Calculated properties

TaNbCr4 [I-4m2] by BEEF-vdW (remark: doubtful: it includes the strain energy of another functional's geometry) -> ΔH_mix relative to TaCr2 (Fd-3m) and NbCr2 (Fd-3m) -0.091 meV/atom